First-principles data

With PBEsol, we obtain for LiScNiGe in F$\bar{4}$3m a C$_{44}$ of 94.14 GPa, a Poisson's ratio ν$_{H}$ in the Hill approximation of 0.225, a longitudinal wave velocity of the polycrystalline aggregate of 6.094 km/s, a transverse acoustic velocity v$_{T}$ in polycrystalline form of 3.631 km/s and a Debye temperature Θ$_{D}$ from the average sound velocity of 504.2 K.

With r2SCAN, we obtain for Ba$_{3}$Mg$_{2}$ in P$\bar{3}$m1 a calculated energy band gap of 0.00 eV.

With M08-HX, we obtain for MnIn2S2Se2 in P1 (on the lattice of MnGa2S2Se2) a calculated energy band gap of 4.38 eV.

Calculations on Hf$_{3}$NbCN$_{3}$ in P4/mmm with LDA yield a heat of formation of -1.78 eV/atom.

With r2SCAN, we obtain for kesterite CZTS (+1% [001] uniaxial strain) a lowest zone-center optical phonon frequency (negative if imaginary) of 77.65 cm^-1.

With r2SCAN, we obtain for MgZn5O6 in P-3m1 (at 6 GPa) a static dielectric constant of 18.0.

With r2SCAN, we obtain for In$_{4}$P$_{2}$NSb in Pmm2 a maximum zone-centre phonon frequency ω$_{max}$ of the modelled cell of 487.7 cm^-1 and an energy relative to the composition-weighted average of In$_{4}$N$_{3}$Sb and In$_{4}$P$_{3}$Sb in their Pmm2 forms of 32.46 meV atom⁻¹.

Calculations on Ba$_{4}$H$_{4}$At$_{3}$Cl in I4mm with PBEsol yield a CBM effective mass of 0.51 m_e.